Calculated properties

3C-silicon carbide, W$_{\mathrm{Si}}$, 3C polytype, charge +1, spin 1/2, about D2d symmetry, nucleus: C with 3 Si at 1.89 to 1.91 Å and 1 W at 1.99 Å, 1.99 Å from the atom with the most spin, mean of 4 alike; r2SCAN on HSE06 geometries; net spin on the atom (in its Voronoi cell) 0.025 electrons
hexagonal lanthana (P$\bar{3}$m1, no. 164), O$_{\mathrm{i}}$, net magnetization 0 μB (q = +2), 1 μB (q = +1), metastable geometry for q = +1; HISS (remark: one charge is never the lowest (negative U)); mass-weighted displacement ΔQ between the charge states (+2/+1) 5.91 amu^½ Å; largest displacement of an atom between the charge states (+2/+1) 0.67 Å
HfSiO4 (I41/amd), B on Si's site next to a vacancy of O, charge +1, Cs symmetry; r2SCAN; mean distance from B to 3 O neighbours (for the defect's B) 1.388 Å; net spin moment 0 μB
O$_3$(ads) → O$_2$(ads) + O(ads) on Ir(111) at a PF$_3$ precoverage of 2.9 nm⁻², surface cell area 1.03 nm²; r2SCAN+rVV10//rev-vdW-DF2 (remark: the same calculation in rev-vdW-DF2 missed its lab check on clean surfaces' barriers; a stray imaginary mode, so a lower structure may lie near; an adsorbed state may be short-lived; it may split as it lands; no saddle, as the path falls straight to the products); energy of the proposed path's top above the adsorbed reactant 0.01 eV
added hydrogen atom in amorphous W$_{64}$B$_{20}$N$_{16}$, no ZPVE, mean of per-cell values; PBEsol on rescaled r2SCAN geometries (remark: not checked against measurements; for H in metallic glasses such barriers are mostly above the measured ones; a learned potential made the glass); activation energy of permeation (per atom, from H2 gas) 0.68 eV; activation energy of diffusion 0.90 eV
interstitial O in amorphous In-Ga oxide (In:Ga = 1:5), mean over sites; HSE06 (relaxed in HSE06) + transition-state theory with r2SCAN prefactors (remark: a learned potential made the glass; not checked against measurements; it may sooner change its charge at most sites; a lower hop is often missed); log10 of the lowest-barrier hop's rate per second (charge 0, the O-O bond passes to another pair of O, at 100 °C) -5.7; log10 of the lowest-barrier hop's rate per second (charge 0, the O-O bond passes to another pair of O, at 250 °C) -0.3; log10 of the lowest-barrier hop's rate per second (charge 0, the O-O bond passes to another pair of O, at 400 °C) 2.8
α-cristobalite SiO2(101) with 4.9 single silanols per nm², W atom (in C5O5W; bonded to 5 C, and to O of the surface) of the adsorbed product of the step W(CO)6 → W(CO)5* + CO, coverage 0.61 per nm²; HSE06 ΔSCF on r2SCAN+rVV10 geometries (remark: its lab check passed, but had no case like this; its calibration, in a metal, may not carry over; the product may have lower forms; less sure for a transition metal in a compound); core-level W 4f7/2 binding energy (from the vacuum level of the adsorbate-free surface, calibrated to one measured line) 36.89 eV
o-hafnia (Pca2$_1$, no. 29), H$_{\mathrm{i}}$-La$_{\mathrm{Hf}}$, charge-state-specific ground-state geometry; HSE06 (remark: not checked against measurements); change in formation energy at a hydrostatic volume change of -1.5% (charge 0) 314 meV; change in formation energy at a hydrostatic volume change of +1.5% (charge 0) -306 meV; change in formation energy at -2% biaxial strain in the (001) plane (charge 0) 593 meV; change in formation energy at +2% biaxial strain in the (001) plane (charge 0) -548 meV; change in formation energy at -1% strain under uniaxial stress along [100] (charge 0) 91 meV; change in formation energy at +1% strain under uniaxial stress along [100] (charge 0) -86 meV